{"compound": "TaPd3", "space_group": "P2_1/m", "method": "EAM (force field)", "remark": "without LO-TO splitting", "highest zone-center phonon [cm⁻¹]": 207}
{"compound": "Pd2Te2SeS", "space_group": "P3m1", "method": "rVV10", "remark": "without LO-TO splitting", "highest zone-center phonon [cm⁻¹]": 225}
{"compound": "Cs2CaCd2S4", "space_group": "C2/m", "method": "PET-OMAD-S (machine-learned potential)", "remark": "without LO-TO splitting", "highest zone-center phonon [cm⁻¹]": 291}
{"compound": "MnCo2Al3", "space_group": "P4/mmm", "method": "PBEsol", "remark": "without LO-TO splitting", "highest zone-center phonon [cm⁻¹]": 411}